Calculated properties

rhombohedral As₂Te₂Se (space group R3̄m), hole carriers by HSE06 with spin–orbit coupling -> Seebeck coefficient at 600 K (doping 1e+18 per cm³) 621 μV/K, Seebeck coefficient at 600 K (doping 1e+19 per cm³) 440 μV/K, Seebeck coefficient at 600 K (doping 1e+20 per cm³) 251 μV/K, Seebeck coefficient at 600 K (doping 1e+21 per cm³) 100 μV/K
cubic Mg₄P₆ON₁₂ (space group I4̄3m), hole carriers by r2SCAN with spin–orbit coupling -> Seebeck coefficient at 600 K (doping 1e+18 per cm³) 836 μV/K, Seebeck coefficient at 600 K (doping 1e+19 per cm³) 638 μV/K, Seebeck coefficient at 600 K (doping 1e+20 per cm³) 439 μV/K, Seebeck coefficient at 600 K (doping 1e+21 per cm³) 239 μV/K
tetragonal SrRh₄As₂ (strontium rhodium arsenide) (space group P4₂/mnm) by DFT-r2SCAN -> plasma energy (a) 2.8 eV, plasma energy (c) 5.4 eV
orthorhombic Sr₂ZnSb₂ (strontium zinc antimonide) (space group Cmc2₁) by r2SCAN and r2SCAN+rVV10 (remark: signs depend on the cell's orientation) -> Pockels coefficient (r33) 2.82 pm/V, Pockels coefficient (r42) -1.13 pm/V, Pockels coefficient (r13) 0.57 pm/V, Pockels coefficient (r51) 0.48 pm/V, Pockels coefficient (r23) -0.20 pm/V